We ran r²SCAN on an O atom (bonded to 1 In and 2 Ga at 1.84 to 2.22 Å) in amorphous InGaZnO4 (defect-free, quenched sample 7) (remark: such values missed their lab check; a learned potential made the glass) and found that its NQCC C_Q for ¹⁷O is 5.05 MHz and its quadrupole asymmetry parameter η is 0.64.